| compound | space group | functional | result |
|---|---|---|---|
| CsNa2Sn2Cl7 | Imm2 | r²SCAN+rVV10 | energy above the hull (EAH) 40 meV atom⁻¹; E_coh 3.30 eV/atom; volumetric mass density 3.19 g/cc; energy of formation including the spin-orbit interaction -1.702 eV/atom |
| monoclinic Rb2PuBr4Cl2 | C2/m, no. 12 | r²SCAN+rVV10 | dNN(Pu–Cl) 2.57 Å; dNN(Pu–Br) 2.76 Å; dNN(Rb–Cl) 3.32 Å |
| RbK2BiSe3 | P213 | r²SCAN shifted to the HSE06 gap+SOC | optical absorption coefficient for vertical transitions at a wavelength of 589 nm 0.00 per μm; photovoltaic efficiency limit of a 0.5 μm film from direct optical transitions 9.9 % |
| hexagonal CaAlGe | P6_3/mmc, no. 194 | r2SCAN meta-GGA | E_f -0.55 eV/atom |
| rhombohedral BaZr(BO3)2 | R-3, no. 148 | r2SCAN meta-GGA | dNN(B–O) 1.37 Å; dNN(Zr–O) 2.09 Å; dNN(Ba–O) 2.80 Å |
| rhombohedral Mg2Co3CrS8 | R-3m, no. 166 | r2SCAN meta-GGA | bulk modulus 100 GPa |
| orthorhombic Y4Ga2O9 | Pbcn, no. 60 | r2SCAN meta-GGA | ⟨q_Bader⟩(Y) 2.23 e; ⟨q_Bader⟩(Ga) 1.90 e; ⟨q_Bader⟩(O) -1.41 e |
| monoclinic Ca2Au3Ga | Cm, no. 8 | r2SCAN meta-GGA | DOS(EF) (with SOC) 0.53 per eV per atom |